First-principles data

When the hydrogen-vacancy pair (H_i–V_Ga) in GaP (charge -2, atom: P with 1 H at 1.42 Å and 3 Ga at 2.36 Å, 1.4 Å from the defect) is calculated with PBEsol ΔSCF on r²SCAN geometries (remark: such values missed their lab check, which had only other elements; one k-point can split like atoms by about 0.3 eV), the core-level P 2p binding-energy shift (relative to the perfect crystal) is -0.19 eV. When the copper-calcium pair (Cu_i–Ca_Al) in α-Al2O3 (charge +1, spin 1/2, about C1 symmetry, nucleus: Al with 6 O at 1.81 to 2.01 Å and 1 Cu at 2.23 Å, 2.23 Å from the atom with the most spin) is calculated with PBEsol on HSE06 geometries (remark: the isotropic part lacks core polarization), the isotropic ²⁷Al hyperfine coupling a is -5.82 MHz and the axial ²⁷Al hyperfine coupling b (A∥ = a + 2b) is 0.77 MHz. We ran DFT-LDA on Sc-doped rutile TiO2 with 2 Sc replacing Ti and 1 O vacancy per 8 formula units (lowest-energy configuration found, (101) film coherently strained to MoO2, space group P1) (remark: not checked against measurements; the film keeps a shear from its dopants' order) and found that its strain imposed on the film's plane through the basal lattice constant (positive if tensile) is 4.75 % and its strain imposed on the film's plane through lattice constant c (positive if tensile) is -8.77 %. When the nitrogen-lanthanum pair (N_O–La_Zr) in m-ZrO2 (charge -1, spin 1/2, on the O site with 4 Zr at a mean 2.21 Å, about C1 symmetry, nucleus: O with 4 Zr at 2.12 to 2.36 Å, 2.6 Å from the atom with the most spin) is calculated with PBEsol on HSE06 geometries (remark: this charge is never the stable one), the isotropic ¹⁷O hyperfine coupling a is -12.9 MHz, the axial ¹⁷O hyperfine coupling b (A∥ = a + 2b) is -7.28 MHz, the quadrupole coupling eQVzz/h of ¹⁷O is -0.88 MHz and the net spin on the atom (in its Voronoi cell) is 0.045 electrons.